{"compound": "ZrTiMo", "space_group": "I4mm", "method": "optB88-vdW", "average DOS within approximately ±0.2 eV of the Fermi level [states/eV per atom]": 1.534, "Fermi velocity averaged over the Fermi surface [10⁵ m/s]": 2.405}
{"compound": "zinc-blende AlP", "space_group": "F-43m, No. 216", "system": "ε_[111] = +3.6%, uniaxial", "method": "HSE", "calculated lowest direct bandgap [eV]": 3.683, "lab value": "unstrained AlP (F-43m): smallest direct gap = 3.6 eV (298 K, at zone centre)"}